DFT results

PET-MAD-S 1.6 (machine-learned potential) gives HgZnSSe [R3m, rhombohedral] an elastic stiffness coefficient c44 of 18.56 GPa, a Hill-averaged Poisson ratio of 0.342, a longitudinal wave speed c_L in a polycrystal of 3.622 km/s, a polycrystalline transverse sound velocity of 1.776 km/s and a θ_D^el of 204.9 K.

SevenNet-l3i5 (machine-learned potential) predicts that WTi5C4Si2 [P3m1] has an elastic stiffness coefficient c44 of 107.6 GPa, a Hill-averaged Poisson ratio of 0.296, a longitudinal wave speed c_L in a polycrystal of 7.461 km/s, a polycrystalline transverse sound velocity of 4.016 km/s and a θ_D^el of 581.4 K.

PET-OMAD-S+D3(BJ) (machine-learned potential) predicts that CuGaBr4 [I-4] has an elastic stiffness coefficient c44 of 16.06 GPa, a Hill-averaged Poisson ratio of 0.272, a longitudinal wave speed c_L in a polycrystal of 2.604 km/s, a polycrystalline transverse sound velocity of 1.456 km/s and a θ_D^el of 163.3 K.

hybrid DFT (HSE06) predicts that OsPdBi [F-43m] has an elastic stiffness coefficient c44 of 43.22 GPa, a Hill-averaged Poisson ratio of 0.392, a longitudinal wave speed c_L in a polycrystal of 3.805 km/s, a polycrystalline transverse sound velocity of 1.603 km/s and a θ_D^el of 199.2 K.